{"compound": "PtCo7Si4", "space_group": "Pmm2", "method": "PET-OMat-S (machine-learned potential)", "volume [Å³/atom]": 11}